Simulation summary

- β-Si3N4(0001) covered with NH2 (6.0 nm⁻²) and NH (6.0 nm⁻²), band of the N-H stretch of hydrogen-bonded NH bonded to two Si (one mode per cell) at the reacting site after the step N-H* + SiH3(NiPr2) → N-SiH3* + HNiPr2, 1.5 nm² cell: DFT (PBEsol) (remark: such values missed their lab check in r2SCAN+rVV10; the product may have lower forms) harmonic normal-mode frequency 3195 cm⁻¹
- otherwise H-covered Ge(110), band of the scissor of AsH2 bonded to Ge (one mode per cell) at the reacting site after the step AsH3(g) → AsH2* + H* (at two bonded surface atoms (bare Ge and bare Ge)), 1.4 nm² cell: r²SCAN+rVV10 (remark: the product may have lower forms) harmonic normal-mode frequency 975 cm⁻¹, harmonic frequency ω of the deuterated analog (D for H) 694 cm⁻¹
- bare Si(001)-2×1, band of the antisymmetric deformation of GeH3 bonded to Ge (2 modes per cell) at the reacting site after the step GeH4(g) → GeH3* + H* (at neighbouring atoms of two dimers in one row (bare Si and bare Ge)), 2.4 nm² cell: r²SCAN+rVV10 (remark: the product may have lower forms) intensity-weighted ⟨ν̃_harm⟩ 873 cm⁻¹, harmonic frequency ω of the deuterated analog (D for H) 621 cm⁻¹
- low quartz (silica), hafnium–nitrogen complex (HfSi–NO), charge +2, C1 symmetry, local vibrational mode: the only one, mainly a stretch of O-N: RPBE at r²SCAN's lattice (remark: its lab check passed, but had no case like this; may lie within the host's longitudinal optical band) mode frequency (harmonic) 1234 cm⁻¹
- monoclinic hafnia [No. 14], tin–nitrogen complex (Sn_Hf–N_i), charge +1, C1 symmetry, local vibrational mode: the only one: DFT (r2SCAN) (remark: its lab check passed, but had no case like this) mode frequency (harmonic) 886 cm⁻¹, harmonic vibrational frequency with the defect's ¹⁴N replaced by ¹⁵N 871 cm⁻¹, harmonic LVM frequency with one ¹⁶O located 1.45 Å from the defect N replaced by ¹⁸O 870 cm⁻¹
- hydroxylated wurtzite ZnO(0001) surface at a bridging OH coverage of 5.6 nm⁻², band of the O-H stretch of OH bonded to three Zn (3 modes per cell) at the reacting site before the step O-H* + MoO2Cl2 → O-MoO2Cl* + HCl, 1.1 nm² cell: r²SCAN+rVV10 (remark: such values missed their lab check in r2SCAN+rVV10; the slab has an unscreened polarization field) intensity-weighted ⟨ν̃_harm⟩ 3798 cm⁻¹, Morse estimate of the anharmonic vibrational wave number 3607 cm⁻¹, harmonic frequency ω of the deuterated analog (D for H) 2765 cm⁻¹
- clean GaN(0001)-2×2 with Ga adatoms, band of the O-H stretch of OH bonded to Ga (one mode per cell) at the reacting site after the step H2O(g) → OH* + H* (at an adatom and the nearest rest atom (bare Ga and bare Ga)), 1.0 nm² cell: r²SCAN+rVV10 (remark: the product may have lower forms) harmonic normal-mode frequency 3762 cm⁻¹, Morse estimate of the anharmonic vibrational wave number 3570 cm⁻¹, harmonic frequency ω of the deuterated analog (D for H) 2738 cm⁻¹
- gaseous RhCl3⁺, quartet, cation of: rhodium trichloride: ωB97X-D3(BJ) (remark: a ground state's spin is unsure) harmonic normal-mode frequency no. 1 of 6 counted from the lowest 92 cm⁻¹, harmonic normal-mode frequency no. 2 of 6 counted from the lowest 108 cm⁻¹, harmonic normal-mode frequency no. 3 of 6 counted from the lowest 119 cm⁻¹, harmonic normal-mode frequency no. 4 of 6 counted from the lowest 433 cm⁻¹, harmonic normal-mode frequency no. 5 of 6 counted from the lowest 477 cm⁻¹, harmonic normal-mode frequency no. 6 of 6 counted from the lowest 499 cm⁻¹
- gaseous LaI2⁻, singlet, anion of: lanthanum diiodide: ωB97X-D3(BJ) harmonic normal-mode frequency no. 1 of 3 counted from the lowest 16 cm⁻¹, harmonic normal-mode frequency no. 2 of 3 counted from the lowest 136 cm⁻¹, harmonic normal-mode frequency no. 3 of 3 counted from the lowest 200 cm⁻¹
- zinc-blende gallium phosphide, hydrogen interstitial defect (H_i), charge -1, C3v symmetry, local vibrational mode: the 2nd highest of 2, a bend or wag of H across its bond to Ga, 2-fold degenerate: DFT (r2SCAN) mode frequency (harmonic) 818 cm⁻¹, harmonic vibrational frequency (64-site supercell, single k-point) 848 cm⁻¹, harmonic LVM frequency ω after D-for-H substitution at the defect 589 cm⁻¹
- alpha-aluminum oxide, carbon–hydrogen complex (C_O–H_i), charge 0, C1 symmetry, local vibrational mode: the highest of 2, mainly a stretch of C-H: RPBE at r²SCAN's lattice mode frequency (harmonic) 3088 cm⁻¹
- bare Cu(111), band of the up-and-down vibration of H bonded to three Cu (one mode per cell) at the reacting site after the step EtSH → SEt* + H* (EtSH dissociates at a bond to H), 0.9 nm² cell: rev-vdW-DF2 (remark: such values missed their lab check in r2SCAN+rVV10; the product may have lower forms) harmonic normal-mode frequency 1081 cm⁻¹
- gaseous BrCN⁻, doublet, anion of: cyanogen bromide: ωB97X-D3(BJ) harmonic normal-mode frequency no. 1 of 4 counted from the lowest 67 cm⁻¹, harmonic normal-mode frequency no. 2 of 4 counted from the lowest 72 cm⁻¹, harmonic normal-mode frequency no. 3 of 4 counted from the lowest 233 cm⁻¹, harmonic normal-mode frequency no. 4 of 4 counted from the lowest 2219 cm⁻¹
- beta-gallium(III) oxide [No. 12], beryllium–hydrogen complex (Be_Ga–H_i), charge 0, at a 4-fold site of Ga, Cs symmetry, local vibrational mode: the 2nd highest of 3, a bend or wag of H across its bond to O: DFT (r2SCAN) mode frequency (harmonic) 941 cm⁻¹, harmonic LVM frequency with one ¹⁶O located 0.97 Å from the defect H replaced by ¹⁸O 940 cm⁻¹